[r2SCAN+rVV10] perovskite BaTiO3 with 7 Ba replaced by Ca in a supercell of 8 formula units, one special quasirandom structure, stress-free (remark: not checked against measurements): energy relative to 0.125 perovskite BaTiO3 + 0.875 perovskite CaTiO3 = 93.3 meV per formula unit